{"compound": "rhombohedral LaHf₂Zn₉", "space_group": "No. 166", "system": "V_Hf⁰, 36-atom cell, chemical potentials of the pure elements", "method": "DFT (r2SCAN)", "E_form [eV]": 2.01}
{"compound": "tetragonal MgYSn₂", "space_group": "No. 123", "system": "V_Mg⁰, 32-atom cell, chemical potentials of the pure elements", "method": "DFT (r2SCAN)", "E_form [eV]": 0.55}
{"compound": "hexagonal TaVSi", "space_group": "No. 189", "system": "neutral vanadium on the Ta site, 27-atom cell, chemical potentials of the pure elements", "method": "DFT (r2SCAN)", "remark": "doubtful", "E_form [eV]": 0.57}
{"compound": "orthorhombic RhNiCu₂Al₄", "space_group": "No. 38", "system": "V_Rh⁰, 32-atom cell, chemical potentials of the pure elements", "method": "MACE-MPA-0 (machine-learned potential)", "E_form [eV]": 2.14}
{"compound": "hexagonal TaAgS₂", "space_group": "No. 194", "system": "V_Ag⁰, 32-atom cell, chemical potentials of the pure elements", "method": "r²SCAN+rVV10", "E_form [eV]": 0.11}
{"compound": "orthorhombic ordered Cd₀.₇₅Zn₀.₂₅Se", "space_group": "No. 38", "system": "V_Se⁰ (next to 2 Cd and 2 Zn), 32-atom cell, chemical potentials of the pure elements", "method": "hybrid DFT (HSE06)", "remark": "doubtful: it includes the strain energy of another functional's geometry", "E_form [eV]": 3.20}
{"compound": "tetragonal NaGaGeO₄", "space_group": "No. 82", "system": "Oᵢ⁰, 35-atom cell, chemical potentials of the pure elements", "method": "hybrid DFT (HSE06)", "E_form [eV]": 1.72}
{"compound": "Nb4W2RuCu", "space_group": "R-3m", "system": "neutral W vacancy, 32-atom cell, from the pure elements", "method": "SevenNet-l3i5 (machine-learned potential)", "E_form [eV]": 1.81}
{"compound": "trigonal Y₃AgIn₅", "space_group": "No. 157", "system": "Hᵢ⁰, 27-atom cell, chemical potentials of the pure elements", "method": "hybrid DFT (HSE06)", "remark": "doubtful: it includes the strain energy of another functional's geometry", "E_form [eV]": 0.03}
{"compound": "hexagonal WNi₂", "space_group": "No. 191", "system": "V_W⁰, 36-atom cell, Ni-rich growth conditions", "method": "DFT (r2SCAN)", "E_form [eV]": 3.64}
{"compound": "Al2TaNbO8", "space_group": "C2", "system": "neutral O vacancy (site 1 of 4), 24-atom cell, from the pure elements", "method": "DFT (r2SCAN)", "E_form [eV]": 5.84}
{"compound": "tetragonal HfSiC₂", "space_group": "No. 115", "system": "Liᵢ⁰, 32-atom cell, chemical potentials of the pure elements", "method": "WC", "remark": "doubtful: it includes the strain energy of another functional's geometry", "E_form [eV]": -0.08}
{"compound": "orthorhombic Sr₂Si", "system": "Hᵢ⁰, 24-atom cell, Sr-rich growth conditions", "method": "PET-OMat-S (machine-learned potential)", "E_form [eV]": 0.07}
{"compound": "tetragonal MoRu₄Al₃", "space_group": "No. 139", "system": "Ru_Mo⁰, 32-atom cell, chemical potentials of the pure elements", "method": "hybrid DFT (HSE06)", "remark": "doubtful: it includes the strain energy of another functional's geometry", "E_form [eV]": 2.08}
{"compound": "tetragonal Mg₃Sc₄Ru", "space_group": "No. 123", "system": "Arᵢ⁰, 32-atom cell, chemical potentials of the pure elements", "method": "BEEF-vdW", "remark": "doubtful: it includes the strain energy of another functional's geometry", "E_form [eV]": 5.33}
{"compound": "ZrTi4NbN6", "space_group": "P3m1", "system": "neutral Zr-on-Ti antisite (site 1 of 4), 48-atom cell, from the pure elements", "method": "vdW-DF2", "remark": "doubtful: it includes the strain energy of another functional's geometry", "E_form [eV]": 0.76}